Q: What does PBEsol on r2SCAN geometries give for W on Ti's site in amorphous TiB2 (mean over sites) (remark: not checked against measurements; a learned potential made the glass; sites were chosen for an easy hop of the host's atom)?
A: The barrier to hop into a neighbouring Ti vacancy is 2.63 eV.

Task: estimate the r2SCAN result for Sb substituting for Ti in amorphous TiB2 (average over sites) (remark: not checked against measurements; a learned potential made the glass; other atoms move most in some hops; some hops end in hardly any well; sites were chosen for an easy hop of the host's atom).
Answer: barrier to hop into a neighbouring Ti vacancy 0.97 eV

Q: What does RPBE on r2SCAN geometries give for B substituting for Ti in amorphous Ti38B25N37 (average over sites) (remark: not checked against measurements; a learned potential made the glass; some hops don't start from their lowest state; sites were chosen for an easy hop of the host's atom)?
A: The barrier to hop into a neighbouring Ti vacancy is 0.78 eV.